DFT results

crystal	space group	system	expt.	functional	remark	result
zinc-blende cadmium selenide	-	(111)-plane biaxial strain: +3%, cell clamped out of plane	unstrained CdSe (sphalerite, F-43m): band gap 1.7 eV (300 K, direct)	DFT-PBEsol	-	computed direct band gap 0.308 eV
monoclinic indium niobate	-	shear strain of +1.5% between the [100] and [010] directions	-	hybrid DFT (HSE06)	-	computed VBM–CBM gap 4.9 eV
LaScCN2O2	P3m1, no. 156	-	-	WC	-	atomic volume 14 Å³ per atom
Cu2HgSnS4	I-42m, no. 121	uniaxial [110] strain of -1%	-	DFT-PBEsol	-	strain energy 0.485 meV per atom; applied uniaxial stress (σ > 0 for tension) -0.735 GPa
SrIn2P2	R-3m, no. 166	-	-	DFT (r2SCAN)	without LO-TO splitting	top zone-centre optical mode 279 cm-1
TaIr2Ga	I4/mmm	-	-	DFT-PBEsol	-	elastic stiffness c13 211.0 GPa; elastic stiffness c33 453.3 GPa; elastic stiffness c44 81.36 GPa; ν (Hill average) 0.356; longitudinal wave speed c_L in a polycrystal 4.726 km s⁻¹; v_t (polycrystal) 2.232 km s⁻¹
BaSr2S3	Immm	-	-	evGW0@PBEsol	-	computed direct band gap 3.377 eV
Na2Cu2ZrTe4	C2/m, no. 12	-	-	BEEF-vdW	-	density of states within about 0.2 eV of the Fermi energy 0.141 states/eV per atom
c-zirconium(IV) nitride	-	(110)-plane biaxial strain: -0.5%	unstrained Zr3N4 (cubic (c-Zr3N4), I-43d): band gap 1.6 eV	DD-RSH-CAM	-	computed direct band gap 1.511 eV
Pt6CuSb	Fm-3m	-	-	hybrid DFT (HSE06)	-	wavenumber of the lowest-lying optical phonon at the Brillouin zone centre (negative if imaginary) 13.78 cm-1
ordered Nb0.5Ta0.5Mo2	Cmmm, no. 65	-	-	DFT (r2SCAN)	-	crystallographic density D_x 11.14 g/cm3; mean distance to the closest neighbouring atom 2.746 Å; a 4.510 Å; lattice constant b 9.634 Å; unit-cell parameter c 4.511 Å; average nearest-neighbor distance at the 8-coordinate Nb site 2.791 Å
Sr2Bi2O7	Imma, no. 74	(010)-plane biaxial strain: -0.5%	-	M08-SO	-	computed VBM–CBM gap 4.1 eV
OsGaAl	I4mm	-	-	DFT-PBEsol	-	E_form -0.4 eV per atom
orthorhombic copper zinc silicon sulfide	-	(001)-plane biaxial strain: -0.75%	-	DFT (r2SCAN)	-	static relative permittivity 9
NaAlAsH	P6_3mc, no. 186	at the lattice parameters of NaAlPH	-	hybrid DFT (HSE06)	-	computed VBM–CBM gap 2.6 eV
lithium hafnate (Li2HfO3)	C2/m, no. 12	-	-	G0W0+BSE	-	E_B of the lowest-lying direct exciton 0.915 eV; optical gap (lowest bright exciton) 6.128 eV; refractive index at λ = 589 nm from the Bethe–Salpeter equation 1.886